r²SCAN predicts that ZnBeSi2N4 (space group I-4) has a Pugh's ductility index (B/G) of 1.49, a compressional wave velocity of 10.1 km s⁻¹, a transverse wave speed cT of 6.01 km s⁻¹, an average elastic wave velocity vm of 6.66 km s⁻¹, a TD of 943 K and a minimum lattice thermal conductivity κ_min of 2.8 W/m-K.